With r2SCAN, we obtain for Mg4Ni3Pd (R-3m) a n(Ni 3d) per atom summed over filled states of 9.1, a nickel 3d band centre (filled states only, Fermi level at zero) of -1.64 eV, a n(Pd 4d) per atom summed over filled states of 9.6 and a palladium 4d band centre (filled states only, Fermi level at zero) of -3.55 eV. With r2SCAN, we obtain for As2FeIrRb (I-4m2) a n(Rb 4p) per atom summed over filled states of 6.0, a rubidium 4p band centre (filled states only, Fermi level at zero) of -12.28 eV, a n(Fe 3d) per atom summed over filled states of 6.7, an iron 3d band centre (filled states only, Fermi level at zero) of -2.64 eV, a n(Ir 5d) per atom summed over filled states of 8.1 and an iridium 5d band centre (filled states only, Fermi level at zero) of -3.38 eV. Calculations on CdCeFrTe3 (Cmcm) with r2SCAN+rVV10 yield a n(Ce 5d) per atom summed over filled states of 1.8, a n(Ce 4f) per atom summed over filled states of 1.3, a normalized first moment of the occupied Ce 4f projected density of states about the VBM of -0.16 eV, a n(Cd 4d) per atom summed over filled states of 10, a normalized first moment of the occupied Cd 4d projected density of states about the VBM of -8.99 eV and a n(Te 5s) per atom summed over filled states of 1.8. Calculations on Al2InRh5Y2 (P4/mbm) with r2SCAN yield a n(Y 4d) per atom summed over filled states of 1.9, an yttrium 4d band centre (filled states only, Fermi level at zero) of -2.63 eV, a n(Rh 4d) per atom summed over filled states of 8.5, a rhodium 4d band centre (filled states only, Fermi level at zero) of -2.39 eV, a n(In 5s) per atom summed over filled states of 1.1 and an indium 5s band centre (filled states only, Fermi level at zero) of -6.08 eV. With r2SCAN, we obtain for CoMn2RhSi2Ti2 (P-4m2) a n(Rh 4d) per atom summed over filled states of 8.3, a normalized first moment of the occupied Rh 4d projected density of states about the VBM of -3.98 eV, a n(Si 3p) per atom summed over filled states of 3.1 and a normalized first moment of the occupied Si 3p projected density of states about the VBM of -4.47 eV. Calculations on Rh5Sn2Y (Immm) with r2SCAN yield a n(Sn 5p) per atom summed over filled states of 2.4 and a tin 5p band centre (filled states only, Fermi level at zero) of -3.60 eV. With r2SCAN, we obtain for CuGaY2 (P2_1/m) a n(Y 4d) per atom summed over filled states of 2.0, an yttrium 4d band centre (filled states only, Fermi level at zero) of -1.70 eV, a n(Cu 3d) per atom summed over filled states of 9.7, a copper 3d band centre (filled states only, Fermi level at zero) of -3.20 eV, a n(Ga 4s) per atom summed over filled states of 1.2 and a gallium 4s band centre (filled states only, Fermi level at zero) of -6.22 eV. Calculations on K3PaU2As6 (C2/m) with r2SCAN+rVV10 yield a n(U 5f) per atom summed over filled states of 2.8, a normalized first moment of the occupied U 5f projected density of states about the VBM of -0.48 eV, a n(As 4s) per atom summed over filled states of 1.5, a normalized first moment of the occupied As 4s projected density of states about the VBM of -9.31 eV, a n(As 4p) per atom summed over filled states of 3.7 and a normalized first moment of the occupied As 4p projected density of states about the VBM of -1.32 eV. With r2SCAN, we obtain for InNi2Sc8 (C2/m) a n(In 5p) per atom summed over filled states of 3.1 and an indium 5p band centre (filled states only, Fermi level at zero) of -1.88 eV. With r2SCAN+rVV10, we obtain for C15H15F2NO3 (P-1) a n(N 2p) per atom summed over filled states of 3.2, a normalized first moment of the occupied N 2p projected density of states about the VBM of -5.61 eV, a n(F 2p) per atom summed over filled states of 5.2 and a normalized first moment of the occupied F 2p projected density of states about the VBM of -6.26 eV. Calculations on C4H8ClN5 (P-1) with r2SCAN+rVV10 yield a n(Cl 3p) per atom summed over filled states of 5.7 and a normalized first moment of the occupied Cl 3p projected density of states about the VBM of -0.33 eV. Calculations on C16H15FO4 (P-1) with r2SCAN+rVV10 yield a n(F 2p) per atom summed over filled states of 5.3 and a normalized first moment of the occupied F 2p projected density of states about the VBM of -5.75 eV.